First-principles data

| Compound | Case | Functional | Remark | Result |
|---|---|---|---|---|
| unsupported 5-cation-layer Hf<sub>0.5</sub>Zr<sub>0.5</sub>O<sub>2</sub> (011) slab cleaved from the centrosymmetric orthorhombic Pbcn phase | indexed on a 4.9 × 5.7 × 5.2 Å cell, Hf and Zr in alternate planes, bare | HSE06 on r²SCAN+rVV10 geometries | not checked against measurements; it may have no barrier to the lower form; only metastable; the k-mesh can miss a band edge | IE (higher-E<sub>vac</sub> face) 7.45 eV; ionization energy (IE) on the side with the lower vacuum energy 7.15 eV; χ (face with higher E<sub>vac</sub>) 2.00 eV; electron affinity (E<sub>vac</sub> − E<sub>C</sub>), lower-E<sub>vac</sub> surface 1.70 eV; calculated band gap (counting any surface states) 5.45 eV |
| aqueous cleavage of the Si-Cl bond of Si(SiH3)3-Cl (a cluster model of silicon after a halogen's etch) by water (helped by NH4⁺) | 3 further explicit waters, etchant at 1 mol/L, direct path with no adduct | r²SCAN-D4/SMD//B3LYP-D4 | this method missed its lab check | effective activation Gibbs energy at 25 °C (maximum rise above the lowest preceding minimum, reactants included) 43.9 kJ mol⁻¹; decadic logarithm of the Eyring–Polanyi rate per bond in s⁻¹ at 25 °C with etchant at 1 mol dm⁻³ 5.1 |